DFT results

the sublimation Al2(C5H10N)2H4(s) → Al2(C5H10N)2H4(g) (C5H10N has SMILES C1CC[N-]CC1) (molecular crystal, space group P21/c, 2 formula units per primitive cell) was studied in rev-vdW-DF2 (remark: this method missed its lab check on differences between like compounds; probably too high, as the crystal has no thermal expansion or disorder; a very soft mode may overstate the entropy and pressure), where its entropy change on sublimation at 298 K and 1 bar equals 213 J/(mol K).